Calculated properties

Formula, Symmetry, Method, Remark, Mixing enthalpy with respect to Fm-3m Ba2AlTaO6 and Fm-3m Pb2AlTaO6 [meV atom⁻¹]
BaPbAlTaO6, F-43m, PBE, doubtful: it includes the strain energy of another functional's geometry, 0.356